Simulation summary

* Si0.5Ge0.5(100) with OH and H coadsorbed at the Si and Ge sites, respectively, of every dimer, on alternate sides of the row, N atom (in C8H26N4Sn; bonded to H, 2 C and Sn; donating an H bond to O; N-C 1.46 Å, N-Sn 2.30 Å) of reacted Sn(NMe2)4 (turned into C8H26N4Sn (with H2 from the slab, on Ge)), coverage 0.82 per nm²: r²SCAN ΔSCF on r²SCAN+rVV10 geometries (remark: its lab check passed, but had no case like this; one random arrangement of the alloy; other products may be lower) N 1s core-level binding energy (CLBE, from the surface's pre-adsorption vacuum level, aligned to one measured peak) 403.84 eV
* O vacancy near the interface of Hf0.5Zr0.5O2/SiO2 on the Si(001) substrate, 1.7 Å into the amorphous Hf0.5Zr0.5O2 from interface 2, the first interface of SiO2 with Hf0.5Zr0.5O2, at a site bonded to 3 Hf: HISS (remark: one site in one model; shallow levels aren't counted; a lower structure may be missing) equilibrium trap charge state with E_F at E_v of Si 2 e, equilibrium defect charge for the Fermi level at E_C of Si 0.00 e